Calculated properties

DFT (r2SCAN) run on delta-AuSn in P6₃/mmc, No. 194 (remark: not checked against measurements) finished: fraction of the Fermi surface area on open sheets = 63 %, closed hole pocket share of the Fermi surface area = 11 %, closed electron pockets, proportion of FS area = 26 %